DFT results

Q: What does r2SCAN+rVV10 give for K2La2ZnS5 in P3m1?
A: The magnetic moment per atom is 0.00 μB/atom.

Task: estimate the r2SCAN+U result for tetragonal Ni3K4F12 in I4/mmm.
Answer: average volume per atom 13.4 Å³/atom